Computed values

CuNiFeTe3 [P2_1/m]
functional: r2SCAN+rVV10
occupation n_5s per Te atom: 1.9
centroid of the occupied Te 5s PDOS (E_F = 0): -11.59 eV
occupation n_5p per Te atom: 4.4
centroid of the occupied Te 5p PDOS (E_F = 0): -3.30 eV

HoYN2 [R-3m]
functional: r2SCAN
occupation n_5d per Ho atom: 1.4
centre of gravity of the occupied Ho 5d states with respect to the top of the valence band: -2.05 eV
occupation n_4d per Y atom: 1.4
centre of gravity of the occupied Y 4d states with respect to the top of the valence band: -2.01 eV
occupation n_2p per N atom: 4.2
centre of gravity of the occupied N 2p states with respect to the top of the valence band: -1.83 eV